{"compound": "V3C2", "space_group": "P2_1/m", "method": "DFT (r2SCAN)", "resistivity × MFP, worst axis [×10⁻¹⁶ Ω m²]": 16.1}
{"compound": "LaRuPtGe2", "space_group": "P4/nmm", "method": "DFT (r2SCAN)", "resistivity × MFP, worst axis [×10⁻¹⁶ Ω m²]": 33.4}
{"compound": "Ca3Ni8Cu", "space_group": "R3m", "method": "DFT (r2SCAN)", "resistivity × MFP, worst axis [×10⁻¹⁶ Ω m²]": 24.8, "degree of spin polarization of the current [%]": -10}
{"compound": "perovskite SrIrO3", "method": "DFT (r2SCAN)", "resistivity × MFP, worst axis [×10⁻¹⁶ Ω m²]": 27.7, "degree of spin polarization of the current [%]": -98}
{"compound": "Ti2Mn3Al", "space_group": "P4/mmm", "method": "DFT (r2SCAN)", "resistivity × MFP, worst axis [×10⁻¹⁶ Ω m²]": 230}
{"compound": "Sc2AsP", "space_group": "P6_3/mmc", "method": "DFT (r2SCAN)", "resistivity × MFP, worst axis [×10⁻¹⁶ Ω m²]": 68.7}
{"compound": "Pd5Pt5In2", "space_group": "C2/m", "method": "DFT (r2SCAN)", "resistivity × MFP, worst axis [×10⁻¹⁶ Ω m²]": 14.1}
{"compound": "SrRuSn2", "space_group": "P2_1/m", "method": "DFT (r2SCAN)", "resistivity × MFP, worst axis [×10⁻¹⁶ Ω m²]": 31.4}
{"compound": "LaZrSn", "space_group": "I4/mmm", "method": "DFT (r2SCAN)", "resistivity × MFP, worst axis [×10⁻¹⁶ Ω m²]": 99.2, "degree of spin polarization of the current [%]": 38}
{"compound": "Y5Pd2Sb", "space_group": "I4/mcm", "method": "DFT (r2SCAN)", "resistivity × MFP, worst axis [×10⁻¹⁶ Ω m²]": 37.1}
{"compound": "Ag3Zn7Al", "space_group": "P3m1", "method": "DFT (r2SCAN)", "resistivity × MFP, worst axis [×10⁻¹⁶ Ω m²]": 12.4}
{"compound": "La2Pt4ZnAl3", "space_group": "P-4m2", "method": "DFT (r2SCAN)", "resistivity × MFP, worst axis [×10⁻¹⁶ Ω m²]": 32.7}
{"compound": "Sc2Pd6Pt", "space_group": "Fmmm", "method": "DFT (r2SCAN)", "resistivity × MFP, worst axis [×10⁻¹⁶ Ω m²]": 16.4}
{"compound": "V6Mn5Ir", "space_group": "Immm", "method": "DFT (r2SCAN)", "resistivity × MFP, worst axis [×10⁻¹⁶ Ω m²]": 15.4, "degree of spin polarization of the current [%]": 69}
{"compound": "Nb2Cu", "space_group": "P4/nmm", "method": "DFT (r2SCAN)", "resistivity × MFP, worst axis [×10⁻¹⁶ Ω m²]": 14.8}
{"compound": "Au7In2Ga2", "space_group": "C2/m", "method": "DFT (r2SCAN)", "resistivity × MFP, worst axis [×10⁻¹⁶ Ω m²]": 23.3}